crystal, space group, method, remark, energy of mixing from Sb2SSe2 and As2SSe2 in the R-3m structure [meV/atom]
monoclinic Sb₃AsS₂Se₄, #8, PET-OMat-S+D3(BJ) (machine-learned potential), doubtful: the cell and its end members may not have kept one structure, 9.160
monoclinic SbAsSSe₂, #12, HSE06+D3(BJ), doubtful: the cell and its end members may not have kept one structure, 18.70